{"formula": "amorphous In-Ga-Zn oxide (In:Ga:Zn = 1:2:1)", "case": "Ga atom (neighbours O at 1.86, 1.94, 1.97 and 2.14 Å; H at 1.61 Å; nearest metal Ga at 2.94 Å; 1.61 Å from the defect) at an O vacancy holding one H (charge +1; as H on metal; the missing O was bonded to 3 Ga; nearest metals Ga at 1.9 Å, Ga at 2.3 Å, Ga at 2.3 Å, Zn at 2.5 Å and Ga at 3.4 Å)", "xc": "HSE06 ΔSCF on r2SCAN geometries", "remark": "not checked against measurements; a learned potential made the glass; without the cell's charged background, about 0.2 eV higher per unit of positive charge", "core-level Ga 2p binding-energy shift (relative to its element's mean in the defect-free film) [eV]": -0.37}
{"formula": "amorphous HfO2 on an amorphous InGa3Zn2O8 substrate", "case": "Ga atom (bonded to 3 O at 1.82 to 1.84 Å and 1 N at 1.86 Å; bonded to the added N; 6.8 Å into the amorphous InGa3Zn2O8 from the interface) at an O vacancy with added N (charge -1; 6.2 Å into the amorphous InGa3Zn2O8 from the interface) in a stack", "xc": "r2SCAN ΔSCF on HSE06 geometries", "remark": "atoms' shifts narrowly missed their lab check; one small model of the interface; includes a wider rearrangement of the stack", "core-level Ga 2p binding-energy shift (relative to the same atom without the defect) [eV]": -0.84}
{"formula": "low-density non-crystalline InGaZnO4 (mass density 4.75 g/cm³)", "case": "Ga atom (neighbours O at 1.84, 1.86 and 1.88 Å; H at 1.58 Å; nearest metal Ga at 3.22 Å; 1.58 Å from the defect) at an O vacancy holding one H (charge -1; as H on metal; the missing O was bonded to 2 In and 1 Ga; nearest metals Ga at 1.6 Å, In at 2.3 Å, Ga at 3.3 Å, In at 3.6 Å and In at 3.7 Å)", "xc": "HSE06 ΔSCF on r2SCAN geometries", "remark": "not checked against measurements; a learned potential made the glass; metals trap two of the electrons, and in HSE06 such forms are almost never as stable as charge +1; without the cell's charged background, about 0.2 eV higher per unit of positive charge", "core-level Ga 2p binding-energy shift (relative to its element's mean in the defect-free film) [eV]": -0.12}
{"formula": "amorphous In-Ga oxide (In:Ga = 2:1)", "case": "Ga atom (neighbours O at 1.77, 1.83, 1.87 and 1.91 Å; nearest metal In at 2.65 Å; 2.71 Å from the defect) at an O vacancy (charge +2; the missing O was bonded to 2 In and 2 Ga; nearest metals Ga at 2.2 Å, In at 2.6 Å, In at 2.7 Å, Ga at 2.7 Å and Ga at 3.4 Å)", "xc": "r2SCAN ΔSCF", "remark": "not checked against measurements; a learned potential made the glass; without the cell's charged background, about 0.2 eV higher per unit of positive charge", "core-level Ga 2p binding-energy shift (relative to its element's mean in the defect-free film) [eV]": 0.28}
{"formula": "amorphous In-Ga-O with In:Ga = 1:5", "case": "Ga atom (neighbours O at 1.82, 1.84, 2.05 and 2.07 Å; H at 1.68 Å; nearest metal Ga at 2.97 Å; 1.68 Å from the defect) at an O vacancy holding one H (charge -1; as H on metal; the missing O was bonded to 3 Ga; nearest metals Ga at 1.8 Å, Ga at 1.9 Å, Ga at 2.2 Å, Ga at 3.3 Å and Ga at 3.9 Å)", "xc": "r2SCAN ΔSCF", "remark": "not checked against measurements; a learned potential made the glass; metals trap two of the electrons, and in HSE06 such forms are almost never as stable as charge +1; without the cell's charged background, about 0.2 eV higher per unit of positive charge", "core-level Ga 2p binding-energy shift (relative to its element's mean in the defect-free film) [eV]": 0.03}
{"formula": "amorphous Ga2O3", "case": "Ga atom (neighbours O at 1.86, 1.88, 1.89, 1.93 and 2.06 Å; nearest metal Ga at 2.88 Å), defect-free, quenched sample 2", "xc": "LAK ΔSCF on r2SCAN geometries", "remark": "not checked against measurements; a learned potential made the glass", "core-level Ga 2p binding-energy shift (relative to its element's mean in the defect-free film) [eV]": -0.21}
{"formula": "amorphous Ga-Zn-O with Ga:Zn = 2:1", "case": "Ga atom (with a share of the trapped electrons; neighbours O at 1.90, 1.98, 2.03 and 2.18 Å; nearest metal Ga at 2.53 Å; 1.55 Å from the defect) at an O vacancy holding one H (charge -1; as H on metal; the missing O was bonded to 3 Ga; nearest metals Ga at 1.4 Å, Ga at 1.6 Å, Ga at 2.2 Å, Ga at 3.4 Å and Zn at 3.4 Å)", "xc": "r2SCAN ΔSCF", "remark": "not checked against measurements; a learned potential made the glass; metals trap two of the electrons, and in HSE06 such forms are almost never as stable as charge +1; without the cell's charged background, about 0.2 eV higher per unit of positive charge", "core-level Ga 2p binding-energy shift (relative to its element's mean in the defect-free film) [eV]": -0.43}
{"formula": "amorphous indium gallium zinc oxide with an atomic ratio of In:Ga:Zn = 3:2:1", "case": "Ga atom (neighbours O at 1.84, 1.84 and 1.88 Å; H at 1.59 Å; nearest metal Ga at 3.00 Å; 1.59 Å from the defect) at an O vacancy holding two H (charge 0; as two H on metals; the missing O was bonded to 2 In, 1 Ga and 1 Zn; nearest metals Zn at 1.9 Å, Ga at 2.1 Å, In at 2.5 Å, In at 3.1 Å and In at 3.6 Å)", "xc": "HSE06 ΔSCF on r2SCAN geometries", "remark": "not checked against measurements; a learned potential made the glass", "core-level Ga 2p binding-energy shift (relative to its element's mean in the defect-free film) [eV]": -0.16}
{"formula": "amorphous HfO2 on an amorphous InGaZn4O7 substrate", "case": "Ga atom (bonded to 4 O at 1.79 to 1.94 Å; 5.2 Å into the amorphous InGaZn4O7 from the interface) in a stack", "xc": "r2SCAN ΔSCF on HSE06 geometries", "remark": "atoms' shifts narrowly missed their lab check; one small model of the interface", "core-level Ga 2p binding-energy shift (relative to the mean line inside the amorphous InGaZn4O7) [eV]": 0.16}
{"formula": "amorphous In-Ga-O with In:Ga = 1:1", "case": "metal with a share of the trapped electrons at an O vacancy (charge 0)", "xc": "LAK ΔSCF on r2SCAN geometries", "remark": "not checked against measurements; a learned potential made the glass; some sites may ionize in a larger cell; some sites aren't minima in HSE06; some sites include a lasting rearrangement of the glass", "core-level Ga 2p binding-energy shift (relative to its element's mean in the defect-free film, mean over 14 sites where that is Ga) [eV]": -0.48, "core-level Ga 2p binding-energy shift (relative to its element's mean in the defect-free film, lowest of 14 sites where that is Ga) [eV]": -1.10, "core-level Ga 2p binding-energy shift (relative to its element's mean in the defect-free film, highest of 14 sites where that is Ga) [eV]": -0.15, "scatter (1σ) of the core-level Ga 2p binding-energy shift (over 14 sites where that is Ga) [eV]": 0.27, "core-level Ga 2p binding-energy shift (relative to its element's mean in the defect-free film, mean over the 11 sites where it's bonded to 3 O) [eV]": -0.45, "core-level Ga 2p binding-energy shift (relative to its element's mean in the defect-free film, mean over the 3 sites where it's bonded to 4 O) [eV]": -0.57}
{"formula": "amorphous Ga-Zn oxide (Ga:Zn = 5:1)", "case": "Ga atom (neighbours O at 1.84, 1.86, 1.99, 2.01 and 2.11 Å; nearest metal Ga at 2.83 Å; 3.4 Å from the defect) at interstitial H (charge +1; as a hydroxyl; nearest metals Ga at 2.4 Å, Ga at 2.6 Å, Ga at 2.6 Å, Ga at 2.8 Å and Ga at 3.4 Å)", "xc": "HSE06 ΔSCF on r2SCAN geometries", "remark": "not checked against measurements; a learned potential made the glass; includes a lasting rearrangement of the glass; without the cell's charged background, about 0.2 eV higher per unit of positive charge", "core-level Ga 2p binding-energy shift (relative to its element's mean in the defect-free film) [eV]": 0.00}
{"formula": "amorphous indium gallium zinc oxide with an atomic ratio of In:Ga:Zn = 2:3:1", "case": "Ga atom (neighbours O at 1.81, 1.81, 1.83 and 1.94 Å; nearest metal Zn at 2.79 Å; 2.73 Å from the defect) at an O vacancy (charge +2; the missing O was bonded to 2 Ga and 1 Zn; nearest metals Zn at 1.6 Å, Ga at 2.4 Å, Ga at 2.7 Å, Zn at 3.5 Å and Ga at 3.5 Å)", "xc": "HSE06 ΔSCF on r2SCAN geometries", "remark": "not checked against measurements; a learned potential made the glass; without the cell's charged background, about 0.2 eV higher per unit of positive charge", "core-level Ga 2p binding-energy shift (relative to its element's mean in the defect-free film) [eV]": 0.23}
{"formula": "amorphous In-Ga oxide (In:Ga = 3:1)", "case": "Ga atom (with a share of the trapped electrons; neighbours O at 1.85, 1.88 and 1.93 Å; nearest metal In at 2.56 Å; 4.25 Å from the defect) at interstitial H (charge -1; as a hydroxyl; nearest metals In at 2.7 Å, In at 2.7 Å, In at 2.7 Å, Ga at 2.8 Å and In at 3.2 Å)", "xc": "r2SCAN ΔSCF", "remark": "not checked against measurements; a learned potential made the glass; metals trap two of the electrons, and in HSE06 such forms are almost never as stable as charge +1; includes a lasting rearrangement of the glass; without the cell's charged background, about 0.2 eV higher per unit of positive charge", "core-level Ga 2p binding-energy shift (relative to its element's mean in the defect-free film) [eV]": -0.18}
{"formula": "HfO2 on GaAs(110)", "case": "Ga atom (bonded to 1 O at 1.99 Å and 3 As at 2.45 to 2.63 Å; 0.7 Å into the GaAs from the interface) in a stack", "xc": "HSE06 ΔSCF", "remark": "atoms' shifts narrowly missed their lab check; one small model of the interface", "core-level Ga 2p binding-energy shift (relative to the mean line inside the GaAs) [eV]": 0.41}
{"formula": "zinc-blende gallium(III) arsenide", "sg": "F-43m", "case": "zirconium substitutional on gallium, charge +1, atom: Ga with 4 As at 2.44 to 2.48 Å, 4.1 Å from the defect", "xc": "HSE06 ΔSCF on r2SCAN geometries", "remark": "such values missed their lab check, which had only other elements; one k-point can split like atoms by about 0.3 eV", "core-level Ga 2p binding-energy shift (relative to the perfect crystal) [eV]": 0.28}
{"formula": "amorphous indium gallium zinc oxide with an atomic ratio of In:Ga:Zn = 3:1:2", "case": "Ga atom (neighbours O at 1.82, 1.83, 1.86 and 1.90 Å; nearest metal Ga at 3.13 Å), defect-free, quenched sample 3", "xc": "LAK ΔSCF on r2SCAN geometries", "remark": "not checked against measurements; a learned potential made the glass", "core-level Ga 2p binding-energy shift (relative to its element's mean in the defect-free film) [eV]": 0.15}